| formula | space group | system | theory | remark | result |
|---|---|---|---|---|---|
| monoclinic HfO2 | P21/c | Sc on Hf's site, with the pure elements as reservoirs | r2SCAN with HSE06 band edges | not checked against measurements | formation energy (E_F = E_g/2) 0.84 eV; lowest-formation-energy charge state at midgap -1 e |
| dimer-reconstructed Si(100)-(2×1) surface with each dimer atom capped by one F | - | etch step (*Ge)(*Si)SiF2 → the surface without it + SiF2(g) (SiF2 leaving; once the site has reacted with 1 F2; Ge in place of one of the site's Si neighbours), 1.18 nm^2 surface supercell | HSE06-D3(BJ)//r2SCAN+rVV10 with a ωB97M-V cluster correction | r2SCAN+rVV10 missed its lab check on barriers; no saddle was found | forward activation energy 2.95 eV; overall activation energy with desorption included, taken as the largest climb from any state to a later one 2.95 eV |
| a-SiO2 with 4.1 OH/nm² | - | etch step (*O)2SiF2 + HF(g) → (*O)SiF3 + *OH (HF breaking the Si-O back bond; once the site has reacted with 1 HF), one Si at the site coordinated before the step to F at 1.57 and 1.57 Å and O at 1.61 and 1.61 Å, 1.45 nm² simulation cell | transition-state theory on ωB97M-V//r2SCAN+rVV10 with a CCSD(T) cluster correction | r2SCAN+rVV10 missed its lab check on barriers; one patch of a glass that a learned potential made; one site of one small amorphous model; the surface is metastable, as it has a lower form | log10 of the rate per empty site in s⁻¹ for gas-phase reactant at 1 Torr crossing the barrier at 25 °C -13.9; log10 of the rate per empty site in s⁻¹ for gas-phase reactant at 1 Torr crossing the barrier at 250 °C -7.0; log10 of the rate per empty site in s⁻¹ for gas-phase reactant at 1 Torr crossing the barrier at 600 °C -3.3; log10 of the unimolecular rate constant in s⁻¹ at 25 °C, adsorbed state to transition state -13.9; log10 of the unimolecular rate constant in s⁻¹ at 250 °C, adsorbed state to transition state -2.6; log10 of the unimolecular rate constant in s⁻¹ at 600 °C, adsorbed state to transition state 3.5 |
| fcc Cu Σ5 (210)[001] symmetric tilt grain boundary with Co segregant | - | on Cu sites, solute coverage 3.5 atoms/nm² | LDA + Landauer transport | the same calculation in r2SCAN missed its lab check on pure metals' clean boundaries; the solute hardly binds there; the solute's site lies off the boundary plane; the functionals differ widely on the added resistance; what a magnetic solute adds depends strongly on the functional | RA_↑ 0.355 fΩ m²; spin-down resistance-area product 1.38 fΩ m² |
| B-doped wurtzite AlN with B on 4.17% of cation sites | - | (0001) film, equibiaxial strain +2%, one SQS realization, cell contents Al46B2N48 | r2SCAN+rVV10 | not checked against measurements | a lattice parameter 3.144 Å; lattice constant c 4.881 Å |
| α-Al2O3 | R-3c | C on O's site next to Ge on Al's site, charge -1, atom: Al with 1 C at 1.86 Å and 5 O at 1.88 to 2.06 Å, 1.9 Å from the defect | PBEsol ΔSCF on r2SCAN geometries | such values missed their lab check, which had only other elements | E_B(Al 2p) − E_B(Al 2p, perfect crystal) -1.58 eV |
| single-atom I adsorbate on the mixed Al+Ni termination of NiAl(110) | - | - | rev-vdW-DF2 | - | closest I(ads)–Ni(surf) contact 2.68 Å; closest I(ads)–Al(surf) contact 3.00 Å |
| aluminum antimonide | - | Te at the Sb position | r2SCAN+rVV10 | - | distance between Te and its nearest neighbor Al in the -1 charge state 2.70 Å; off-center displacement of Te (charge state -1) 0.24 Å |
| HCN* on Si-terminated PtSi(011) (setting with b < a < c) | - | - | RPBE//rev-vdW-DF2 | the same calculation in rev-vdW-DF2 missed its lab check on binding energies | harmonic Gibbs free energy of adsorption at 10 Pa and 200 °C 0.48 eV; harmonic Gibbs free energy of adsorption at 10 Pa and 300 °C 0.73 eV; harmonic Gibbs free energy of adsorption at 10 Pa and 400 °C 0.98 eV |
| θ-tantalum mononitride | P-6m2, no. 187 | - | GGA-PBEsol | not checked against measurements | spin-summed Fermi surface area 1.70 Å⁻²; Fermi velocity averaged over the Fermi surface 4.36 ×10⁵ m/s; g(E_F), electronic density of states per atom at the Fermi level 0.0345 states/(eV atom) |
| reaction Ir(acac)3* + O* → Ir(CH3C(O)CC(CH3)O)(acac)2* + OH* on Ir(111) precovered with 5.0 O per nm² | - | 1.61 nm² cell, acac: acetylacetonate | harmonic transition-state theory on RPBE//rev-vdW-DF2 | the barrier may be too high, as the path starts above the reactants' lowest state; may be too fast, as any rise to the separated fragments isn't counted | 200 °C forward rate constant per site at unit coverages, log10(k/s⁻¹) 9.5; 300 °C forward rate constant per site at unit coverages, log10(k/s⁻¹) 10.2; 400 °C forward rate constant per site at unit coverages, log10(k/s⁻¹) 10.8 |
| orthorhombic Pca2_1 HfO2 with La and Sc on 6.25% and 6.25% of the cation sites and compensating V_O on 3.12% of the O sites | - | zero pressure, single Hf28La2Sc2O62 SQS realization, uniform (no nucleation or domain walls) switching through the tetragonal phase | r2SCAN+rVV10 | this method missed its lab check; the tetragonal structure is no minimum here, so the path may pass by others; real films switch at far lower fields | theoretical intrinsic coercivity from the steepest slope of the polarization-reversal path, forward 13.8 MV/cm; E_c,int from the path's maximum slope, backward direction 10.1 MV/cm |
| 4H-silicon carbide | - | defect pair of a Si vacancy and P at the Si position, 4H polytype, charge 0, spin 3/2, on the hexagonal site of Si and the quasi-cubic site of Si, about Cs symmetry, nucleus: C with 3 Si at 1.84 Å, 3.38 Å from the atom with the most spin, mean of 2 alike | HSE06 | - | A_iso(¹³C) 43.4 MHz; ¹³C anisotropic hyperfine parameter b (A∥ = a + 2b) 18.9 MHz; integrated spin magnetization in the atom's Voronoi volume 0.655 electrons; atomic s spin population ρ_s (PAW sphere) 0.029 electrons; p-projected spin magnetization within the atom's PAW sphere 0.324 electrons |
| HfSi(210) surface reaction HfCl4* → HfCl3* + Cl* (Si-terminated slab, cell edges b < c < a) | - | - | harmonic transition-state theory on r2SCAN+rVV10//rev-vdW-DF2 | the same calculation in rev-vdW-DF2 missed its lab check on barriers | base-10 logarithm of the forward reaction rate constant in s⁻¹ at 200 °C 8.2; base-10 logarithm of the forward reaction rate constant in s⁻¹ at 300 °C 9.0; base-10 logarithm of the forward reaction rate constant in s⁻¹ at 400 °C 9.5; log10 of the reverse rate constant in s⁻¹ at 300 °C, per site at unit coverages 8.5; log10 of the reactive sticking coefficient at 300 °C 0.0 |
| the reaction 9 AlH3(N(CH3)3)(g) + 2 Co(CO)3(NO)(g) → Co2Al9(s) + 9 N(CH3)3(g) + 6 CO(g) + 23/2 H2(g) + N2(g) + 2 H2O(g) | - | - | optB88-vdW//rev-vdW-DF2 | this method missed its lab check, putting depositions too far uphill | reaction energy from total electronic energies -0.96 eV; reaction free energy ΔG(T = 200 °C, p_i = 1 bar for each gas) -12.40 eV; reaction free energy ΔG(T = 300 °C, p_i = 1 bar for each gas) -14.66 eV; reaction free energy ΔG(T = 400 °C, p_i = 1 bar for each gas) -16.92 eV |
| vacancy-compensated Ga-doped ZrO2 (monoclinic, P21/c) with 6.25% Ga on cation sites and 1.56% vacancies on O sites | - | lattice-matched to the polar phase's (001) plane under -3% biaxial strain, own minimum-energy orientation, cation disorder from a single Zr30Ga2O63 SQS | r2SCAN+rVV10 | - | mean net Bader charge of Ga 2.00 e; mean net Bader charge of Zr 2.67 e; mean net Bader charge of O -1.34 e |
| HF adsorbed on the clean Rh(111) surface | - | molecular adsorption, coverage 1.01 nm⁻² | r2SCAN+rVV10 | this method missed its lab check | adsorption energy, negative when adsorption is favourable -0.28 eV |
| Si-Ge bond breaking by HF(aq) in SiGe modeled as a SiH(SiH3)2-GeH3 cluster | - | 3 additional explicit water molecules, 1 M etchant, associative mechanism | B3LYP-D4/C-PCM | this method missed its lab check; ωB97M-V's barriers for Ge and SiGe are far above those from measured etch rates | increase in Gibbs energy at 25 °C across the pair of points setting the barrier in ωB97M-V 123.4 kJ/mol |
| a-InGaZnO4 obtained at a quenching rate of 270 K ps⁻¹ | - | O atom (bonded to 1 In, 1 Ga and 1 Zn; 3.19 Å from the defect) at interstitial H (charge +1; as a hydroxyl; nearest metals Zn at 2.6 Å, In at 2.6 Å, In at 2.7 Å, Ga at 3.4 Å and Ga at 3.4 Å) | r²SCAN | not checked against measurements; a learned potential made the glass; without the cell's charged background, about 0.2 eV higher per unit of positive charge; with the core hole its sign may differ | O 1s XPS binding energy shift (initial-state approximation) referenced to the mean of all O sites in the defect-free film 0.26 eV; O 1s binding energy shift without final-state effects, relative to the same atom in the absence of the defect -0.01 eV |
| Ti-segregated Ru(0001)/TiN(001) coincidence interface | - | 1 solute per 1.01 nm², 16:11 surface unit cell match, twist angle 4.3°, TiN strain 3.1% and -0.2% | r²SCAN | not checked against measurements; an idealized interface, with no sites tried inside the TiN | ΔE_seg for the most stable segregation site, bulk Ru substitutional reference (negative = attractive) -0.72 eV |
| gas-phase reaction Al(CH3O)(CH3)2 → AlH(CH3)2 + HCHO | - | - | r2SCAN+rVV10//PBE0-D3(BJ) | the same calculation in ωB97M-V missed its lab check | enthalpy of reaction at 298 K 236.9 kJ/mol |
| gas-phase dissociative electron attachment e⁻ + SbCl2(OEt) → SbCl(OEt) + Cl⁻ | - | - | PBE0-D3(BJ)//ωB97X-D3(BJ) | not checked against measurements | thermochemical threshold at 0 K 0.03 eV |
| reaction CH2CH2I* + O* → CH2ICH* + OH* on the Ru(0001) surface | - | - | harmonic transition-state theory on rev-vdW-DF2 | this method missed its lab check on barriers; only an estimate, as no saddle converged; a reactant or product has no intact minimum | log10 of the reverse rate constant in s⁻¹ at 300 °C, per site at unit coverages 9.7 |
| aqueous conversion of [Fe(C2H7NO)(H2O)5]³⁺ (octahedral, sextet, ligand bound by 1 alcohol O, protonated at amine N) to [Fe(C2H8NO)(OH)(H2O)4]³⁺ (octahedral, sextet, ligand bound by 1 alcohol OH, protonated at amine N and coordinated alcohol O) | - | balanced by liquid water; ligand, in any protonation state: ethanolamine | ωB97M-V/SMD//B3LYP-D4 with no outer waters | not checked against measurements | standard Gibbs energy change at 25 °C 0.2 kJ/mol |
| V_O + N near the interface of a-Al2O3 on a-In3GaZn2O8 | - | d_int = 2.6 Å (in a-In3GaZn2O8, from interface #1) | HSE06 | one site in one model; a metastable level; the glass itself may hold the carrier; includes a wider rearrangement of the stack; this method missed its lab check | defect level (+2/+1) above E_V of a-In3GaZn2O8 2.10 eV; defect level (0/-1) above E_V of a-In3GaZn2O8 1.49 eV |
| Pd(111)/wz-Al0.67Sc0.33N(0001)/Pd(111) heterostructure under short-circuit conditions | - | film: 8 cation layers, single domain, alloy ordering: zigzag minority-cation chains, electrodes: FCC Pd strained to film, interfaces: abrupt | PBEsol on r2SCAN+rVV10 geometries | the same calculation in HSE06 missed its lab check | E_C − E_F at the interface that the polarisation points away from 1.71 eV; n-type SBH (polarization into the interface) 1.47 eV; hole SBH at the interface on the tail side of the polarization vector 1.03 eV; hole barrier height for polarization directed toward the interface 1.27 eV |
| gas-phase electron-impact dissociative ionization e + SiHCl3 → SiHCl2⁺ + Cl + 2e | - | - | r2SCAN-D4//ωB97X-D3(BJ) | not checked against measurements | thermochemical threshold at 0 K 12.53 eV |
| single S-for-Ir substitution 0.3 Å under the mixed Al–Ir termination of IrAl(110) | - | S shifts off the site during geometry optimization | rev-vdW-DF2 | metastable, as the impurity lies lower away from the site | height of S relative to the top atomic plane of the clean surface 1.20 Å; S offset from the lattice site 1.86 Å; minimum S–Ir interatomic distance 2.38 Å; minimum S–Al interatomic distance 2.46 Å; AIM atomic charge q_S -1.02 e; maximal displacement magnitude among host atoms 0.18 Å |
| freestanding Hf0.5Zr0.5O2 membrane with (111) faces and 3 cation layers, derived from the polar oIII polymorph (Pca2_1) | - | polarized along c, alternating planes of hafnium and zirconium, 4 oxygen per 45 Å² of each face exchanged for 2 fluorine apiece | one-shot HSE06 on r2SCAN+rVV10 orbitals and geometries | not checked against measurements; it may have no barrier to the lower form; only metastable; the k-mesh can miss a band edge | surface ionization energy at the positive end of the polarization 10.25 eV; ionisation energy I of the surface with negative bound charge 10.08 eV; depth of the conduction band minimum below the vacuum level of the positive polar face 4.12 eV; electron affinity (negative polarization face) 3.95 eV; calculated band-gap energy (counting any surface states) 6.1 eV |
| bare (10-10) surface of wurtzite ZnO | - | reaction Zn* + 2 Hacnac(g) → Zn vacancy holding 2 H + Zn(acnac)2(g) (acnac = 4-iminopent-2-en-2-olate) at a top Zn atom (originally bonded to 3 O), 1.34 nm^2 surface supercell | ωB97M-V//r2SCAN+rVV10 | r2SCAN+rVV10 missed its lab check on which materials etch | energy change of the overall reaction per etched atom -0.84 eV |
| t-phase Hf0.5Zr0.5O2 (P42/nmc) with 12.5% Sc (cation-site basis) and 3.12% compensating O vacancies (O-site basis) | - | lattice-matched to the polar phase's (111) plane under -2% biaxial strain, own minimum-energy orientation, cation disorder from a single Hf14Zr14Sc4O62 SQS | r2SCAN+rVV10 | - | effective coordination of Sc atoms 6.1; mean interatomic distance from Sc to its bonded neighbors 2.121 Å; effective coordination of Hf atoms 6.9; mean interatomic distance from Hf to its bonded neighbors 2.140 Å; effective coordination of Zr atoms 6.9; mean interatomic distance from Zr to its bonded neighbors 2.156 Å |
| MoO2(acac)2 adsorbed on Mo(321) | - | acac: acetylacetonate | rev-vdW-DF2 | this method missed its lab check; some starts fell apart, so it may be short-lived | surface binding energy of the adsorbate, E_b (negative if bound) -6.73 eV; formation energy referenced to solid Mo and gas-phase CH4, H2O and H2 3.55 eV |